Calculated properties

* orthorhombic Ta3Pd in #65: r²SCAN near-Fermi-level density of states (DOS, window half-width ≈ 0.2 eV) 0.931 states/eV per atom, ⟨vF⟩ 4.076 10⁵ m/s
* tetragonal NbZn2In in #123, on the lattice of NbZn2Al: optB88-vdW near-Fermi-level density of states (DOS, window half-width ≈ 0.2 eV) 0.215 states/eV per atom, ⟨vF⟩ 7.266 10⁵ m/s